Formula & Symmetry & System & Theory & Remark & Result \\
\hline
rhombohedral Ga$_{2}$Al$_{3}$As$_{5}$ & R3m & - & DFT-LDA & - & softest optical mode frequency at q = 0 (negative if unstable) 47.37 cm⁻¹ \\
TiTaAl6 & P4/mmm & - & GGA-PBEsol & - & softest optical mode frequency at q = 0 (negative if unstable) 139.9 cm⁻¹ \\
rhombohedral LiAgF$_{2}$ & R-3m & uniaxially strained by -3% along [1-100] & r²SCAN & - & softest optical mode frequency at q = 0 (negative if unstable) 78.48 cm⁻¹; average electronic part of the relative permittivity 3.727; n$_{∞}$ (orientational average) 1.931 \\
cubic Pt$_{2}$AlO$_{4}$ & Fd-3m & - & MACE-MPA-0 (machine-learned potential) & - & softest optical mode frequency at q = 0 (negative if unstable) -312.0 cm⁻¹ \\
CoBr$_{2}$ & - & sheet & r²SCAN+rVV10 & not the ground state; doubtful & softest optical mode frequency at q = 0 (negative if unstable) 97.49 cm⁻¹ \\
WMoS2Se2 & P-6m2 & -4.5% biaxial strain in the (0001) plane, other dimensions held & PBE+D3(BJ) & - & softest optical mode frequency at q = 0 (negative if unstable) 36.92 cm⁻¹; average electronic part of the relative permittivity 13.95; n$_{∞}$ (orientational average) 3.735 \\
monoclinic CuAl$_{3}$ & C2/m & uniaxially strained by -1.2% along [100] & GGA-PBEsol & - & softest optical mode frequency at q = 0 (negative if unstable) 106.3 cm⁻¹ \\
InGa2P2As & P3m1 & - & GGA-PBEsol & - & softest optical mode frequency at q = 0 (negative if unstable) 44.75 cm⁻¹ \\